Computed values

At the ωB97M-V//ωB97X-D3(BJ) level, the gas-phase dissociation NEtMe → NEt + CH3 (parent molecule: ethylmethylaminyl radical) (remark: not checked against measurements) shows a bond dissociation energy at 0 K of 3.15 eV.